{"formula": "rock-salt TiN", "sg": "Fm-3m", "case": "+1.6% biaxial strain in the (111) plane", "xc": "DFT-LDA", "calculated E_gap [eV]": 0.00, "lab value": "unstrained TiN (rock-salt (B1), Fm-3m): band gap 0 eV (a metal, no gap)"}
{"formula": "wurtzite ZnO", "sg": "P63mc", "xc": "PBE0@PBE", "calculated E_gap [eV]": 3.31, "lab value": "band gap 3.3 eV (adamantine, 300 K)"}
{"formula": "Zn2SeS", "sg": "P63mc", "xc": "HSE06@PBE", "calculated E_gap [eV]": 2.63}
{"formula": "Mg3N2O8", "sg": "No. 14", "xc": "PBE0@PBE", "calculated E_gap [eV]": 7.93}
{"formula": "ordered Ta1.5Nb1.5Ga", "sg": "No. 25", "xc": "DFT (PBEsol)", "calculated E_gap [eV]": 0.00}
{"formula": "ordered Ge0.2Si0.8C", "sg": "No. 82", "xc": "GFN1-xTB (tight binding)", "calculated E_gap [eV]": 2.08}
{"formula": "ordered MgGe0.5Si0.5O3", "sg": "No. 9", "case": "uniaxial strain ∥ [010]: +3.6%", "xc": "r2SCAN meta-GGA", "calculated E_gap [eV]": 4.25}
{"formula": "ScInN2", "sg": "P-6m2", "xc": "DFT (PBEsol)", "calculated E_gap [eV]": 0.27}
{"formula": "BiSbO4", "sg": "Cmmm", "case": "-0.8% biaxial strain in the (001) plane", "xc": "HSE06@PBE", "calculated E_gap [eV]": 1.86}
{"formula": "K2TaNbO6", "sg": "R3m", "case": "-4.5% biaxial strain in the (11-20) plane, other dimensions held", "xc": "PBE0@PBE", "calculated E_gap [eV]": 4.50, "lab value": "unstrained KTa0.5Nb0.5O3 (alloy): band gap 3.6 eV"}
{"formula": "Ag6InSn", "sg": "No. 123", "xc": "r2SCAN+D3(BJ)", "calculated E_gap [eV]": 0.00}
{"formula": "MnBiTe3", "sg": "No. 12", "case": "+3% shear deformation between [001] and [010]", "xc": "DFT-LDA", "calculated E_gap [eV]": 0.00}
{"formula": "TiSi", "sg": "Cmmm", "case": "+3% biaxial strain in the (001) plane", "xc": "DFT-LDA", "calculated E_gap [eV]": 0.00, "lab value": "unstrained TiSi (Pnma): band gap 0 eV (metallic, no gap)"}
{"formula": "YGaN2", "sg": "R-3m", "xc": "DFT (PBEsol)", "calculated E_gap [eV]": 1.44}
{"formula": "CuAlO2", "sg": "No. 36", "case": "at 2.5 gigapascals", "xc": "DFT (PBEsol)", "calculated E_gap [eV]": 0.28}
{"formula": "ordered W0.5Mo0.5S0.5Te1.5", "sg": "No. 156", "xc": "mBJ", "calculated E_gap [eV]": 0.60}
{"formula": "ZnSiO3", "sg": "No. 72", "xc": "HSE06@PBE", "calculated E_gap [eV]": 5.45}
{"formula": "AlTaO4", "sg": "No. 12", "case": "(001)-plane biaxial strain: -3.6%", "xc": "PBE0@PBE", "calculated E_gap [eV]": 6.75}
{"formula": "ordered Ga0.2Al0.8As", "sg": "No. 44", "case": "under uniaxial strain of +1% in the [001] direction, other dimensions fixed", "xc": "r2SCAN+D3(BJ)", "calculated E_gap [eV]": 1.76}
{"formula": "tetragonal PbTiO3", "xc": "r2SCANh", "calculated E_gap [eV]": 2.82}
{"formula": "ordered MoS0.25Se1.75", "sg": "No. 6", "case": "uniaxial strain ∥ [100]: +1.2%", "xc": "PBE+D3(BJ)", "calculated E_gap [eV]": 0.68}
{"formula": "Cs2AgSbCl6 double perovskite", "case": "+3% equibiaxial strain in (001), other strain components zero", "xc": "PBE+D3(BJ)", "calculated E_gap [eV]": 1.21}
{"formula": "PdTeSe", "sg": "No. 12", "xc": "RPBE", "calculated E_gap [eV]": 0.00}
{"formula": "PbGeTi2O6", "sg": "No. 123", "xc": "DFT (PBE)", "calculated E_gap [eV]": 1.83}
{"formula": "MgZnO2", "sg": "P3m1", "case": "at 3 GPa", "xc": "r2SCAN meta-GGA", "calculated E_gap [eV]": 2.39, "lab value": "Mg0.5Zn0.5O (alloy): band gap 4.5 eV (film, metastable solid solution)"}
{"formula": "Au2CuInSb", "sg": "No. 156", "xc": "SCAN", "calculated E_gap [eV]": 0.00}
{"formula": "NaIn", "sg": "No. 59", "xc": "MS2", "calculated E_gap [eV]": 0.00}
{"formula": "Mg3Zn2CdO6", "sg": "Pm", "case": "-1.6% uniaxial strain along [010]", "xc": "r2SCAN meta-GGA", "calculated E_gap [eV]": 1.63}
{"formula": "La2ScTaO7", "sg": "No. 65", "xc": "DFT (PBE)", "calculated E_gap [eV]": 2.74}
{"formula": "InGa3Te4", "sg": "P3m1", "xc": "PBE+D3(BJ)", "calculated E_gap [eV]": 0.22}
{"formula": "ordered Ge0.3Si0.7", "sg": "No. 44", "xc": "HSE06@PBE", "calculated E_gap [eV]": 1.01, "lab value": "Ge0.3Si0.7 (alloy, amorphous): optical gap 1.5 eV (film, hydrogenated (a-SiGe:H), Tauc plot)"}
{"formula": "ordered Sc0.8Ga0.2N", "sg": "No. 139", "xc": "DFT (PBE)", "calculated E_gap [eV]": 0.19}